Ba2Ir2Si2B (space group C2/m)
functional: DFT (r2SCAN)
imaginary part of the interband dielectric function at 0.5 eV: 11
imaginary part of the interband dielectric function at 0.75 eV: 16
imaginary part of the interband dielectric function at 1 eV: 15
imaginary part of the interband dielectric function at 1.25 eV: 13
imaginary part of the interband dielectric function at 1.5 eV: 11
imaginary part of the interband dielectric function at 2 eV: 11

CaNpBr6 (space group C2/m, monoclinic)
functional: r2SCAN+rVV10
hole DOS mass m_dh: 12 mₑ
effective density of states in the valence band at 300 K: 1e+21 per cm³
splitting between the top valence band and the next same-spin band: 0.00 eV

Ba2MgIn2As4 (space group C2/m)
functional: r2SCAN+rVV10
band center ε_4s − E_VBM of occupied As states: -10.50 eV
As 4p orbital occupancy per atom: 4.3
band center ε_4p − E_VBM of occupied As states: -2.50 eV

ZnIrAsO6 (space group P-31c, trigonal)
functional: DFT (r2SCAN)
As 4p orbital occupancy per atom: 1.1
occupied As 4p band center relative to the Fermi level: -6.92 eV
O 2p orbital occupancy per atom: 4.9
occupied O 2p band center relative to the Fermi level: -4.34 eV